- MgSnS2 (space group #129), fixed MgSnSe2 cell: PBEsol mean electron mass 0.44 m_e